LAK on r²SCAN geometries run on amorphous In-Ga-Zn oxide (In:Ga:Zn = 2:1:2), Ga atom (bonded to 4 O; 3.27 Å from the defect) at interstitial H (charge -1; as a hydroxyl; nearest metals Ga at 2.3 Å, In at 2.4 Å, In at 2.6 Å, Zn at 2.7 Å and In at 2.9 Å) (remark: such values missed their lab check; a learned potential made the glass; metals trap two of the electrons, and in HSE06 such forms are almost never as stable as charge +1; the sign means little, as η is near 1) finished: ⁷¹Ga quadrupole coupling C_Q (eQV_zz/h) = -24.9 MHz
LAK on r²SCAN geometries run on a-InGaZnO (In:Ga:Zn = 4:2:3), Ga atom (bonded to 4 O and 1 H; to 4 O without the defect; 1.97 Å from the defect) at interstitial H (charge -1; as H on metal; nearest metals In at 1.9 Å, Ga at 2.0 Å, Ga at 2.1 Å, Ga at 2.8 Å and Zn at 3.4 Å) (remark: such values missed their lab check; a learned potential made the glass; usually not the lowest form at this charge) finished: ⁷¹Ga quadrupole coupling C_Q (eQV_zz/h) = -17.5 MHz
HSE06 on r²SCAN geometries run on a-Ga-Zn-O (cation ratio Ga:Zn = 1:1), Ga atom (with a share of the trapped electrons; neighbours O at 1.86, 1.87 and 2.01 Å; nearest metal Ga at 2.38 Å; 4.33 Å from the defect) at an O vacancy holding one H (charge -1; as H on metal; the missing O was bonded to 3 Ga; nearest metals Ga at 1.8 Å, Ga at 1.9 Å, Ga at 2.3 Å, Zn at 3.1 Å and Zn at 3.2 Å) (remark: such values missed their lab check; a learned potential made the glass; metals trap two of the electrons, and in HSE06 such forms are almost never as stable as charge +1; the sign means little, as η is near 1) finished: ⁷¹Ga quadrupole coupling C_Q (eQV_zz/h) = 30.2 MHz, η (EFG) = 0.90
r²SCAN with semicore states run on a-InGaZnO (In:Ga:Zn = 1:3:2), Ga atom (bonded to 4 O at 1.85 to 1.87 Å), defect-free quenched configuration #1 (remark: such values missed their lab check; a learned potential made the glass) finished: ⁷¹Ga quadrupole coupling C_Q (eQV_zz/h) = 24.3 MHz
HSE06 on r²SCAN geometries run on a-InGaZnO (In:Ga:Zn = 2:2:1), Ga atom (bonded to 4 O at 1.81 to 1.87 Å) (the higher in coupling of 2 such), defect-free quenched configuration #8 (remark: such values missed their lab check; a learned potential made the glass) finished: ⁷¹Ga quadrupole coupling C_Q (eQV_zz/h) = 17.6 MHz
LAK on r²SCAN geometries run on a-Ga-Zn-O (cation ratio Ga:Zn = 2:1), Ga atom (bonded to 4 O at 1.85 to 1.89 Å), defect-free quenched configuration #1 (remark: such values missed their lab check; a learned potential made the glass) finished: ⁷¹Ga quadrupole coupling C_Q (eQV_zz/h) = -9.3 MHz
HSE06 on r²SCAN geometries run on a-Ga-Zn-O (cation ratio Ga:Zn = 5:1), Ga atom (bonded to 4 O; 2.79 Å from the defect) at interstitial H (charge +1; as a hydroxyl; nearest metals Ga at 2.3 Å, Ga at 2.4 Å, Zn at 2.4 Å, Ga at 2.7 Å and Ga at 2.8 Å) (remark: such values missed their lab check; a learned potential made the glass; the sign means little, as η is near 1) finished: ⁷¹Ga quadrupole coupling C_Q (eQV_zz/h) = -20.6 MHz
HSE06 on r²SCAN geometries run on a-In-Ga-O (cation ratio In:Ga = 1:5), Ga atom (bonded to 5 O; 3.62 Å from the defect) at interstitial H (charge -1; as H on metal; nearest metals Ga at 1.5 Å, Ga at 2.5 Å, In at 2.5 Å, Ga at 3.0 Å and Ga at 3.2 Å) (remark: such values missed their lab check; a learned potential made the glass; usually not the lowest form at this charge; includes a lasting rearrangement of the glass) finished: ⁷¹Ga quadrupole coupling C_Q (eQV_zz/h) = 23.0 MHz
LAK on r²SCAN geometries run on amorphous InGaZnO4, Ga atom (with a share of the trapped electrons; neighbours O at 1.85, 1.88 and 1.90 Å; nearest metal In at 2.64 Å; 1.59 Å from the defect) at an O vacancy (charge 0; the missing O was bonded to 1 In, 1 Ga and 1 Zn; nearest metals In at 1.4 Å, Ga at 1.6 Å, Zn at 2.3 Å, Zn at 2.8 Å and Zn at 3.0 Å) (remark: such values missed their lab check; a learned potential made the glass; the sign means little, as η is near 1) finished: ⁷¹Ga quadrupole coupling C_Q (eQV_zz/h) = -16.4 MHz, η (EFG) = 0.81
r2SCAN meta-GGA run on amorphous In-Ga-Zn oxide (In:Ga:Zn = 1:2:1), Ga atom (bonded to 4 O; 3.72 Å from the defect) at an O vacancy holding one H (charge +1; as H on metal; the missing O was bonded to 1 In, 1 Ga and 1 Zn; nearest metals Ga at 1.7 Å, Zn at 1.9 Å, In at 2.9 Å, Zn at 3.5 Å and Ga at 3.5 Å) (remark: such values missed their lab check; a learned potential made the glass; includes a lasting rearrangement of the glass) finished: ⁷¹Ga quadrupole coupling C_Q (eQV_zz/h) = -13.8 MHz, η (EFG) = 0.55
LAK on r²SCAN geometries run on a-In-Ga-O (cation ratio In:Ga = 1:2), Ga atom (bonded to 4 O; to 5 O without the defect; 2.26 Å from the defect) at an O vacancy (charge 0; the missing O was bonded to 4 Ga; nearest metals Ga at 1.8 Å, Ga at 2.1 Å, Ga at 2.3 Å, Ga at 2.3 Å and Ga at 3.2 Å) (remark: such values missed their lab check; a learned potential made the glass) finished: ⁷¹Ga quadrupole coupling C_Q (eQV_zz/h) = 18.0 MHz
r2SCAN meta-GGA run on amorphous Ga2O3, Ga atom (with a share of the trapped electrons; neighbours O at 1.87, 1.89 and 1.96 Å; nearest metal Ga at 2.38 Å; 2.82 Å from the defect) at interstitial H (charge -1; as a hydroxyl; nearest metals Ga at 2.4 Å, Ga at 2.4 Å, Ga at 2.8 Å, Ga at 3.0 Å and Ga at 3.3 Å) (remark: such values missed their lab check; a learned potential made the glass; metals trap two of the electrons, and in HSE06 such forms are almost never as stable as charge +1; includes a lasting rearrangement of the glass; the sign means little, as η is near 1) finished: ⁷¹Ga quadrupole coupling C_Q (eQV_zz/h) = 28.3 MHz, η (EFG) = 0.97
r2SCAN meta-GGA run on a-InGaZnO (In:Ga:Zn = 3:1:1), Ga atom (bonded to 4 O; 3.53 Å from the defect) at an O vacancy (charge 0; the missing O was bonded to 3 In; nearest metals In at 1.9 Å, In at 1.9 Å, In at 2.0 Å, Ga at 3.5 Å and In at 3.8 Å) (remark: such values missed their lab check; a learned potential made the glass) finished: ⁷¹Ga quadrupole coupling C_Q (eQV_zz/h) = -20.8 MHz, η (EFG) = 0.33
HSE06 on r²SCAN geometries run on a-InGaZnO (In:Ga:Zn = 3:1:2), Ga atom (bonded to 4 O; 2.43 Å from the defect) at interstitial H (charge +1; as a hydroxyl; nearest metals Ga at 2.4 Å, In at 2.6 Å, In at 2.6 Å, Zn at 2.7 Å and In at 2.8 Å) (remark: such values missed their lab check; a learned potential made the glass) finished: ⁷¹Ga quadrupole coupling C_Q (eQV_zz/h) = -10.6 MHz
r2SCAN meta-GGA run on amorphous In-Ga-Zn oxide (In:Ga:Zn = 1:3:6), Ga atom (bonded to 4 O at 1.82 to 1.88 Å), defect-free, quenched sample 2 (remark: such values missed their lab check; a learned potential made the glass; the sign means little, as η is near 1) finished: ⁷¹Ga quadrupole coupling C_Q (eQV_zz/h) = -12.0 MHz, η (EFG) = 0.96
LAK on r²SCAN geometries run on amorphous In-Ga oxide (In:Ga = 2:1), Ga atom (bonded to 4 O at 1.80 to 1.89 Å) (the higher in coupling of 2 such), defect-free, quenched sample 1 (remark: such values missed their lab check; a learned potential made the glass) finished: ⁷¹Ga quadrupole coupling C_Q (eQV_zz/h) = 19.1 MHz
HSE06 on r²SCAN geometries run on a-Ga-Zn-O (cation ratio Ga:Zn = 1:2), Ga atom (bonded to 4 O at 1.83 to 1.86 Å), defect-free quenched configuration #1 (remark: such values missed their lab check; a learned potential made the glass) finished: ⁷¹Ga quadrupole coupling C_Q (eQV_zz/h) = 6.5 MHz
HSE06 on r²SCAN geometries run on a-In-Ga-O (cation ratio In:Ga = 1:1), Ga atom (bonded to 4 O; 3.81 Å from the defect) at an O vacancy holding one H (charge +1; as H on metal; the missing O was bonded to 2 In and 1 Ga; nearest metals In at 1.8 Å, In at 2.0 Å, Ga at 2.8 Å, In at 3.6 Å and Ga at 3.7 Å) (remark: such values missed their lab check; a learned potential made the glass; includes a lasting rearrangement of the glass) finished: ⁷¹Ga quadrupole coupling C_Q (eQV_zz/h) = -11.2 MHz